Calculated properties

formula; space group; system; method; remark; result
a single Cu adatom on one layer of pseudomorphic Ru on Rh(111); -; -; RPBE; "not checked against measurements; the added element's arrangement is assumed"; lowest hopping diffusion barrier 0.099 eV
hexacoordinate site on the (100) face of ScF3; -; reaction ScI* + F* + SiI4(g) → ScI2* + SiFI3(g) at a top Sc atom (originally bonded to 6 F), 1.62 nm² supercell; ωB97M-V//r²SCAN+rVV10; not checked against measurements; reaction energy of the ligand's uptake -0.48 eV
reaction 3 Mo(N(CH3)2)4(g) + 1/2 Si2Cl6(g) → Mo3Si(s) + 12 CH3NCH2(g) + 9/2 H2(g) + 3 HCl(g); -; -; RPBE//rev-vdW-DF2; this method missed its lab check, putting depositions too far uphill; "electronic reaction energy ΔEr 7.79 eV; ΔG_rxn (200 °C, each gas at 1 bar) -5.47 eV; ΔG_rxn (300 °C, each gas at 1 bar) -7.81 eV; ΔG_rxn (400 °C, each gas at 1 bar) -10.15 eV"
(111) surface of silicon with every outermost atom terminated by a single hydrogen atom; -; etch step (*Si)SiH2(OH) + H2O(g) → *SiH + SiH2(OH)2(g) (H2O breaking the last Si-Si back bond), cell area 1.15 nm²; r²SCAN+rVV10; its k-points omit Γ, so the gap may be too wide; lowest unoccupied orbital energy ε_LUMO of the slab relative to E_vac (post-step, any volatile product removed) -3.62 eV
aqueous conversion of [Sc(HPO4)(H2O)5]⁺ (pentagonal bipyramidal, singlet, ligand bound by 2 phosphoryl O, protonated at phosphoryl O) to [Sc(H2PO4)(OH)(H2O)5]⁺ (capped trigonal prismatic, singlet, ligand bound by 1 phosphoryl O, protonated at phosphoryl O ×2); -; "balanced by liquid water; ligand, in any protonation state: phosphate"; PBE0-D3(BJ)/SMD//B3LYP-D4 with no outer waters; not checked against measurements; standard-state Gibbs free energy change (25 °C) 13.1 kJ/mol
polar orthorhombic Hf0.5Zr0.5O2 (space group 29) with cation-site Mg at 6.25% and compensating O vacancies on 3.12% of the O sublattice; -; (001) film, 0% biaxial strain, one Hf15Zr15Mg2O62 SQS; r²SCAN+rVV10; -; "mean Mg charge state from Bader partitioning, positive for electron loss 1.77 e; mean Hf charge state from Bader partitioning, positive for electron loss 2.72 e; mean Zr charge state from Bader partitioning, positive for electron loss 2.69 e; mean O charge state from Bader partitioning, positive for electron loss -1.37 e"
amorphous InGaZnO4 (cooled at 270 K/ps); -; "Zn atom (neighbours O at 1.88, 1.88 and 2.00 Å; nearest metal Ga at 3.11 Å; 2.64 Å from the defect) at interstitial H (charge +1; as a hydroxyl; nearest metals Zn at 2.6 Å, In at 2.6 Å, In at 2.7 Å, Ga at 3.4 Å and Ga at 3.4 Å)"; r2SCAN; "not checked against measurements; a learned potential made the glass; without the cell's charged background, about 0.2 eV higher per unit of positive charge; with the core hole its sign may differ"; "initial-state chemical shift of the Zn 1s binding energy from its mean in the defect-free film 0.51 eV; Zn 1s BE shift (initial state only, same atom, defective minus pristine) 0.85 eV"
an isolated pair of neutral Ga and Rb atoms; -; lowest electronic state found, relative to the separate atoms; scalar-relativistic r²SCAN; not checked against measurements; "E_int at R = 0.25 Å 11600.3 eV; E_int at R = 0.3 Å 7484.8 eV; E_int at R = 0.35 Å 5000.8 eV; E_int at R = 0.4 Å 3497.3 eV; E_int at R = 0.45 Å 2497.6 eV; E_int at R = 0.5 Å 1825.3 eV"
amorphous indium gallium oxide with an atomic In:Ga ratio of 1:1; -; "O atom (bonded to 2 In and 1 Ga; 3.80 Å from the defect) at an O vacancy holding two H (charge +2; as one H on metal and a hydroxyl; the missing O was bonded to 1 In and 2 Ga; nearest metals Ga at 1.8 Å, Ga at 1.9 Å, In at 2.4 Å, Ga at 3.4 Å and In at 3.8 Å)"; r2SCAN; "such values missed their lab check; a learned potential made the glass"; "¹⁷O quadrupole coupling constant (C_Q) 4.54 MHz; quadrupolar asymmetry 0.22"
TaSi2; P6222; tantalum–silicon divacancy; PBEsol + transition-state theory with r²SCAN vibrations; "the same calculation in r2SCAN missed its lab check on diffusion in compounds; a lower path may exist"; base-10 logarithm of the point-defect diffusivity (cm²/s) at 300 °C for migration within the basal plane -27.1
Be-substituted rocksalt MgO (4 Be_Mg per 16-f.u. cell); -; one quasi-random cell, (001) film clamped to the lattice of TiN, space group P1, pseudocubic axes a ≤ b; PBEsol; the same calculation in PBEsol on the r2SCAN+rVV10 structure missed its lab check; "a-axis high-frequency permittivity ε∞ 3.20; ion-clamped dielectric constant along b 3.21; high-frequency dielectric constant along c 3.18"
product complex of the gas-phase ligand exchange Ir(acac)(cod) + AlH3 → IrH(cod) + AlH2(acac); -; "singlet; acac: acetylacetonate, cod: 1,5-cyclooctadiene"; r²SCAN-D4//ωB97X-D3(BJ); not checked against measurements; ΔH_298 with respect to the isolated reactants -300.3 kJ/mol
near-interface O vacancy at Al2O3 on cation-terminated In0.5Ga0.5As(001); -; 1.0 Å into the amorphous Al2O3 from interface 1, the upper cation-terminated (001) face of In0.5Ga0.5As against Al2O3, total charge +1, reaction: H in the O vacancy → the vacancy + H on a nearby anion; HISS; "one path at one site in one model; not checked against measurements"; "barrier for the forward reaction 2.69 eV; activation energy of the reverse reaction 1.00 eV; energy of reaction (final minus initial state) 1.69 eV"
SrHfO3 perovskite with 2 N on O sites and 1 oxygen vacancy per 8 f.u.; -; lowest-energy config. found, stress = 0, SG P1, pseudocubic a ≤ b ≤ c; r²SCAN+rVV10; not checked against measurements; "lattice constant a 4.068 angstrom; lattice parameter b 4.083 angstrom; c-axis lattice constant 4.105 angstrom; volume per formula unit 68.18 Å³; ⟨B–X–B⟩ angle (B = octahedral cation, X = bridging anion) 158.7 °; maximum absolute deviation of the lattice angles α, β, γ from 90° 0.3 °"
gas-phase abstraction Co(tmeda)Cl2 + H → Co(CH3N(CH2)CH2CH2N(CH3)CH3)Cl2 + H2; -; tmeda: tetramethylethylenediamine; ωB97X-D3(BJ); -; "H–H bond distance (new bond, second product) 0.76 angstrom; H–H Mayer bond order (newly formed bond, second product) 1.00"
Pt(MeCp)(CH3)3 adsorbed on Pt(111); -; -; RPBE//rev-vdW-DF2; the same calculation in rev-vdW-DF2 missed its lab check; "ΔE_ads (negative for stable adsorption) 0.25 eV; formation energy relative to Pt(s), CH4(g) and H2(g) 10.99 eV"
dissociation of adsorbed BH3 into adsorbed BH2 and H on F-precovered Ir(111) (7.8 F atoms per nm²); -; supercell area of 1.03 nm²; r²SCAN+rVV10//rev-vdW-DF2; "the same calculation in rev-vdW-DF2 missed its lab check on clean surfaces' barriers; no saddle was found on the path"; "energy of the highest point on the proposed path relative to the adsorbed reactant 0.31 eV; energy of the highest point on the proposed reaction path with respect to the isolated adsorbed products 0.13 eV"
amorphous HfO2 surface with an OH density of 6.7 nm⁻²; -; "reaction O-H* + HfCp2Me2 → O-Hf(C5H5)Me2* + CpH (HfCp2Me2 = bis(cyclopentadienyl)dimethylhafnium) at a full inhibitor layer of butanethiol (bound by BuSH + OH* → C4H9S* + H2O; 3.3 per nm²), less one molecule per cell,, lateral cell area 1.19 nm², under 10 Pa of gas"; transition-state theory on ωB97M-V//r²SCAN+rVV10; "not checked against measurements; one patch of a glass that a learned potential made; with estimated vibrations"; "log10 of the net rate per site in s⁻¹ at 150 °C, ignoring competing reactions -7.3; log10 of the net rate per site in s⁻¹ at 250 °C, ignoring competing reactions -6.4; log10 of the net rate per site in s⁻¹ at 350 °C, ignoring competing reactions -5.8"
amorphous oxide with a metal composition of In:Ga:Zn = 4:1:1; -; "In atom (with a share of the trapped electrons; neighbours O at 2.12, 2.14, 2.20 and 2.63 Å; nearest metal In at 2.69 Å; 2.9 Å from the defect) at interstitial H (charge -1; as a hydroxyl; nearest metals In at 2.4 Å, In at 2.4 Å, In at 2.5 Å, In at 2.9 Å and Ga at 3.0 Å)"; r2SCAN; "not checked against measurements; a learned potential made the glass; metals trap two of the electrons, and in HSE06 such forms are almost never as stable as charge +1; includes a lasting rearrangement of the glass; without the cell's charged background, about 0.2 eV higher per unit of positive charge; with the core hole its sign may differ"; "initial-state chemical shift of the In 1s binding energy from its mean in the defect-free film 0.70 eV; In 1s BE shift (initial state only, same atom, defective minus pristine) 0.36 eV"
a stack of MoSe2, WSe2 and WSe2 (bottom to top) in AbA CaC AbA stacking; -; sites lettered from the bottom, anions in capitals, strained to a common lattice; LDA; not checked against measurements; "lattice parameter a 3.250 angstrom; ΔV (top vacuum − bottom vacuum) 47.5 mV; out-of-plane 2D polarisation (positive upwards) 0.421 pC/m"
gas-phase reaction InCpCl2 → InCl2 + Cp; -; -; a collision-limit estimate on CCSD(T)//PBE0-D3(BJ); not checked against measurements; "log10(k∞,max/s⁻¹) at 200 °C -4.7; log10(k∞,max/s⁻¹) at 300 °C -0.5; log10(k∞,max/s⁻¹) at 400 °C 2.5"
gaseous 1,4-C6H4(NH2)2; -; name: 1,4-diaminobenzene; ωB97X-D3(BJ); -; "d(N-H) 1.009 angstrom; d(C-N) 1.410 angstrom; shortest C–C bond distance 1.394 angstrom; longest C–C bond 1.400 angstrom; d(C-H) 1.095 angstrom"
amorphous oxide with a metal composition of In:Ga:Zn = 1:1:2; -; "In atom (bonded to 5 O; 3.83 Å from the defect) at an O vacancy holding two H (charge +2; as one H on metal and a hydroxyl; the missing O was bonded to 3 In and 1 Zn; nearest metals Zn at 1.9 Å, In at 2.0 Å, In at 2.3 Å, In at 2.9 Å and Zn at 3.7 Å)"; r2SCAN; "not checked against measurements; a learned potential made the glass; without the cell's charged background, about 0.2 eV higher per unit of positive charge; with the core hole its sign may differ"; "initial-state chemical shift of the In 1s binding energy from its mean in the defect-free film 0.20 eV; In 1s BE shift (initial state only, same atom, defective minus pristine) 0.04 eV"
gas-phase reaction IrHCl2 → IrCl + HCl; -; -; ωB97M-V//PBE0-D3(BJ); "not checked against measurements; the saddle lies below the separated products"; "ΔH‡ (298 K), one step 127.1 kJ/mol; Gibbs free energy of activation at 298 K and 1 bar (one step) 125 kJ/mol; Gibbs free energy of activation at 500 K and 1 bar (one step) 124 kJ/mol; Gibbs free energy of activation at 700 K and 1 bar (one step) 124 kJ/mol"
beta-Ga2O3; -; gallium-site antimony, octahedral Ga site, neutral charge state, defect concentration 1 × 10²⁰ cm⁻³, lattice parameters b < c < a; HSE06 (partly with r²SCAN force constants) + T-matrix and Boltzmann transport; the same calculation in r2SCAN missed its lab check; "κph (∥ a, 300 K) 9.43 W m-1 K-1; lattice thermal conductivity along the b axis at 300 K 15.3 W m-1 K-1; lattice thermal conductivity perpendicular to the ab plane at 300 K 12.8 W m-1 K-1"
the reaction RuO3(OH)* → RuO4* + H* on Ru(10-11); -; -; optB88-vdW//rev-vdW-DF2; "this method puts whole depositions too far uphill; a bond is so stretched that an adsorbate may be little more than its pieces"; reaction energy E_rxn, non-interacting separate adsorbates -0.16 eV
polar orthorhombic ZrO2 (space group 29) with cation-site Fe at 12.5% and compensating O vacancies on 3.12% of the O sublattice; -; cell and ions relaxed to zero stress, single Zr28Fe4O62 SQS cell; r2SCAN; "not checked against measurements; the polar phase is strongly distorted"; mean electronic dielectric constant 5.13
beta-Si3N4; P63/m; C on Si's site next to O on N's site, charge +1, on the N site with 3 Si at 1.73 Å; r2SCAN; such values missed their lab check; "average change in silicon 2p binding energy from its perfect-crystal value for 2 atoms 3.2 Å from the defect center (initial-state approximation) 0.76 eV; average change in silicon 2p binding energy from its perfect-crystal value for 2 atoms 3.5 Å from the defect center (initial-state approximation) 0.69 eV; average change in nitrogen 1s binding energy from its perfect-crystal value for 2 atoms 3.7 Å from the defect center (initial-state approximation) 0.31 eV; initial-state ΔBE(N 1s) vs. defect-free crystal (single atom at r = 3.9 Å from defect center) 0.21 eV"
4H-SiC/SiO2 heterostructure formed on the polar faces (model no. 3); -; "interstitial C (charge 0; 0.4 Å into the amorphous SiO2 from the interface at the C face (000-1) of 4H-SiC; nearest its centre are C at 0.0 Å, O at 1.3 Å and C at 1.4 Å) in a stack"; PBEsol on HSE06 geometries; "atoms' shifts narrowly missed their lab check; one small model of the interface; a lower structure may be missing"; "defect-induced O 1s BE shift in the initial-state approximation (one atom, 1.3 Å from the defect center) 1.16 eV; defect-induced C 1s BE shift in the initial-state approximation (one atom, 1.4 Å from the defect center) -1.01 eV; defect-induced Si 2p BE shift in the initial-state approximation (one atom, 2.1 Å from the defect center) 0.06 eV; defect-induced Si 2p core-level binding energy shift (initial-state approximation, single atom at 2.5 Å from the defect centre, lower-valued of 2 groups there) -0.03 eV; change in Si 2p binding energy on introducing the defect (initial-state model, single atom, higher in value of 2 kinds of site 2.5 Å from the defect centre) 0.06 eV; defect-induced O 1s BE shift in the initial-state approximation (one atom, 2.5 Å from the defect center) -0.56 eV"
the reaction CHCC* → CH* + C2* on Si-terminated CoSi2(111) precovered with 16.1 Si per nm²; -; 1.12 nm² cell; r²SCAN+rVV10//rev-vdW-DF2; "the same calculation in rev-vdW-DF2 missed its lab check on clean surfaces' barriers; the barrier may be too high, as the path starts above the reactants' lowest state; the surface itself rearranges; the products may have a lower form, or attract"; reverse reaction barrier with respect to separately adsorbed products 0.86 eV
3C-SiC; F-43m; interstitial lithium atom, in the q = +1 charge state; HSE06; -; "radial distance R of the 4 nearest C atoms from Li 1.89 angstrom; force constant k of the Li–C stretch (4 nearest C atoms) 5.1 eV/Å²; radial distance R of the 6 nearest Si atoms from Li 2.25 angstrom; force constant k of the Li–Si stretch (6 nearest Si atoms) 5.0 eV/Å²"
an isolated pair of neutral Li and Br atoms; -; lowest electronic state found, positive if the Br end is positive; scalar-relativistic r²SCAN; -; "dipole moment at R = 0.8 Å 0.89 D; dipole moment at R = 0.9 Å -0.62 D; dipole moment at R = 1 Å -2.58 D; dipole moment at R = 1.1 Å -3.81 D; dipole moment at R = 1.2 Å -4.17 D; dipole moment at R = 1.3 Å -4.35 D"